formula  theory  remark  unrelaxed work of adhesion [J/m2]  interlayer distance [Å]  work function Φ of the contact [eV]  sheet-induced vacuum level shift [eV]
Ta(110)/ML PdS2 junction  r2SCAN+rVV10  the sheet didn't stay whole  6.168  1.801  4.996  0.495